First-principles data

monoclinic ZrO2 in P21/c, F on O's site, charge 0, spin 1/2, on the O site with 3 Zr at a mean 2.09 Å, about C1 symmetry, nucleus: Zr with 7 O at 2.06 to 2.29 Å, 5.73 Å from the atom with the most spin
functional: PBEsol on HSE06 geometries
local spin population from Voronoi analysis: 0.014 electrons

silicon-I, Zn–Cu defect pair (Zn_Si–Cu_i), charge +1, spin 1, about C3v symmetry, nucleus: Si with 4 Si at 2.35 Å, 3.83 Å from the atom with the most spin, mean of 3 alike
functional: HSE06 hybrid DFT
remark: the ground state is unsure; probably depends on the cell's size
local spin population from Voronoi analysis: 0.032 electrons
PAW-sphere s spin population of the atom: 0.001 electrons
p contribution to the site's PAW-sphere spin magnetisation: 0.015 electrons
atomic d spin population ρd (PAW sphere): 0.001 electrons